amorphous InGaZnO4 with a low mass density of 5.53 g cm⁻³, O atom (bonded to 1 In, 2 Ga and 1 Zn; 3.99 Å from the defect) at interstitial H (charge +1; as a hydroxyl; nearest metals Zn at 2.4 Å, Zn at 2.4 Å, Zn at 2.4 Å, Ga at 2.4 Å and In at 2.7 Å)
functional: r2SCAN
remark: such values missed their lab check; a learned potential made the glass
electric quadrupole coupling constant C_Q of the O-17 nucleus: -2.22 MHz
EFG asymmetry parameter η: 0.45